Computed values

Task: estimate the r2SCAN+rVV10 result for the reaction Ga-O + HCl → Ga-Cl + H-O of one molecule with one Ga-O bond in amorphous Ga<sub>2</sub>O<sub>3</sub> network (in the product state for one representative 1.85 Å Ga–O bond, attacked Ga initially coordinated by 4 O, leaving O by 3 Ga at 113° and 130° to that bond) (remark: a learned potential made the glass; other bonds change too; the molecule falls apart with no barrier; the attacked bond doesn't fully break).
Answer: Bader charge on the attacked Ga atom 1.92 e, net Bader charge on the departing O -1.29 e, AIM charge on the chlorine atom from the reactant molecule -0.62 e and partial charge (Bader) on the transferred H 0.63 e